polar Pca2₁ ZrO₂ containing Mg on 3.12% of cation sites together with compensating O-site vacancies on 1.56% of O sites, (111) film at 0% biaxial strain, one quasi-random Zr31MgO63 cell
functional: r2SCAN+rVV10
effective coordination number of magnesium: 5.5
average length of bonds to Mg: 2.106 angstrom
effective coordination number of zirconium: 6.7
average length of bonds to Zr: 2.143 angstrom
effective coordination number of oxygen: 3.4
average length of bonds to O: 2.142 angstrom

Mg-Ti co-doped wurtzite Al₀.₇₅Sc₀.₂₅N with 8.33% Mg and 8.33% Ti on the cation sites, stress-free, one quasi-random Al28Sc12Ti4Mg4N48 cell
functional: r2SCAN+rVV10
effective coordination number of magnesium: 3.9
average length of bonds to Mg: 2.069 angstrom
effective coordination number of nitrogen: 3.8
average length of bonds to N: 1.943 angstrom

Mg-Hf co-doped wurtzite Al₀.₆₇Sc₀.₃₃N with 4.17% Mg and 4.17% Hf on the cation sites, stress-free, one quasi-random Al28Sc16Hf2Mg2N48 cell
functional: r2SCAN+rVV10
effective coordination number of magnesium: 4.0
average length of bonds to Mg: 2.062 angstrom
effective coordination number of nitrogen: 3.8
average length of bonds to N: 1.961 angstrom

t-HfO₂:Mg (P42/nmc) with 3.12% Mg on the cation sublattice and 1.56% charge-compensating V_O on the O sublattice, stress-free, one quasi-random Hf31MgO63 cell
functional: r2SCAN+rVV10
remark: the tetragonal cell is distorted, and is tetragonal only on average
effective coordination number of magnesium: 4.8
average length of bonds to Mg: 2.075 angstrom
effective coordination number of hafnium: 6.6
average length of bonds to Hf: 2.132 angstrom
effective coordination number of oxygen: 3.3
average length of bonds to O: 2.132 angstrom

Ca-alloyed rock-salt MgO containing 8 Ca in place of Mg per 16 formula units, one quasi-random cell, stress-free, space group P1
functional: r2SCAN+rVV10
remark: not checked against measurements
Mg effective coordination number: 5.8
largest Mg displacement magnitude u_max from ideal positions: 0.12 angstrom
largest O displacement magnitude u_max from ideal positions: 0.18 angstrom

t-ZrO₂:Mg (P42/nmc) with 6.25% Mg on the cation sublattice and 3.12% charge-compensating V_O on the O sublattice, clamped to the polar phase's (111) plane at -2% biaxial strain, in its own lowest orientation, one quasi-random Zr30Mg2O62 cell
functional: r2SCAN+rVV10
effective coordination number of magnesium: 5.1
average length of bonds to Mg: 2.073 angstrom
effective coordination number of zirconium: 6.7
average length of bonds to Zr: 2.150 angstrom
effective coordination number of oxygen: 3.4
average length of bonds to O: 2.147 angstrom

t-Hf₀.₅Zr₀.₅O₂:Mg (P42/nmc) with 6.25% Mg on the cation sublattice and 3.12% charge-compensating V_O on the O sublattice, clamped to the polar phase's (001) plane at -2% biaxial strain, in its own lowest orientation, one quasi-random Hf15Zr15Mg2O62 cell
functional: r2SCAN+rVV10
remark: the tetragonal cell is distorted, and is tetragonal only on average
effective coordination number of magnesium: 4.9
average length of bonds to Mg: 2.043 angstrom
effective coordination number of hafnium: 6.5
average length of bonds to Hf: 2.120 angstrom
effective coordination number of zirconium: 6.8
average length of bonds to Zr: 2.149 angstrom

Mg:HfO₂ in the antipolar Pbca phase, 9.38 cation% Mg, with compensating V_O on 4.69% of O sites, stress-free, one quasi-random Hf29Mg3O61 cell
functional: r2SCAN+rVV10
effective coordination number of magnesium: 5.6
average length of bonds to Mg: 2.119 angstrom
effective coordination number of hafnium: 6.6
average length of bonds to Hf: 2.121 angstrom
effective coordination number of oxygen: 3.4
average length of bonds to O: 2.122 angstrom